Cu₃VS₄ [P4̄3m], (100) surface plane | r²SCAN (remark: may be polar) | surface formation energy 0.72 J/m2